First-principles data

1. MnS2, neutral V(Mn) in a sheet, 36-atom host supercell, Mn-rich regime: mBEEF (remark: doubtful: it includes the strain energy of another functional's geometry) formation energy E_f 5.8 eV
2. trigonal Sc3Ag4Ge2 [#157]: r²SCAN a-axis lattice constant 6.987 Å, lattice parameter c 3.992 Å
3. monoclinic EuGa [#12], (001) facet, d_slab = 15.7 Å: GGA-PBEsol average distance from each atom to its closest neighbor 2.893 Å, film thickness measured between the outermost atomic centers 14.04 Å, shortest nearest-neighbor distance 2.613 Å
4. CdO [I4/mcm]: N12-SX calculated Eg 1.0 eV; vs measured: CdO (phase not stated): optical gap = 2.1 eV (table mostly from optical gaps)
5. tetragonal SrAu2Ga2 [#129], neutral V(Au) (4-fold site), cell size N_atoms = 30: GGA-PBEsol DOS near EF (about ±0.4 eV) 0.458 states/eV per atom
6. tetragonal TiPdAu [#107]: HSE (remark: doubtful: it includes the strain energy of another functional's geometry) ΔEf -0.7 eV atom⁻¹
7. orthorhombic YSc2PtGa3Ge2 [#38], neutral H(i), cell size N_atoms = 36: HSE DOS near EF (about ±0.4 eV) 0.324 states/eV per atom
8. rhombohedral Bi2Se3 [#166], vanadium on the Bi site, 1 out of 14: MACE-MPA-0 (machine-learned potential) (remark: doubtful: it includes the strain energy of another functional's geometry) substitution energy E_sub 0.0 eV
9. orthorhombic Ag2CrGaF8 [#65], (010) facet, d_slab = 3.8 Å: LDA total magnetic moment per atom 0.2 μB per atom
10. In3Al3P4Sb2 [P1], neutral Sb interstitial, 48-atom cell: r²SCAN M_tot per cell 1 Bohr magnetons, highest spin moment of any atom 0.196 Bohr magnetons
11. monoclinic Fe2Co5Ni4Pd [#12]: EAM (force field) atomic volume 11 Å³/atom
12. monoclinic PbGe3Sn8S8Te2Se2 [#8]: r²SCAN calculated Eg 0.9 eV